According to Stillinger-Weber (force field), ordered CdSe₀.₂₅Te₀.₇₅ [Pmm2, #25] ((100) plane strained biaxially by -4.5%, remaining dimensions unchanged) has an elastic strain energy of 45.48 meV per atom and an average of the two in-plane principal stresses (tension taken as positive) of -5.444 GPa.
At the PET-MAD-S 1.6 (machine-learned potential) level, C₃Hf₂NNb₂ [R3m, #160] (remark: without LO-TO splitting) shows a top zone-centre optical mode of 663 1/cm.
According to DFT-PBE, C₃Si₂Ti [P3m1, #156] has a calculated bandgap of 1.2 eV.
According to MACE-MPA-0 (machine-learned potential), CoNi₂Si₆ [Immm, #71] (-1% equibiaxial strain in (001)) has an elastic strain energy of 2.469 meV per atom and an average of the two in-plane principal stresses (tension taken as positive) of -3.054 GPa.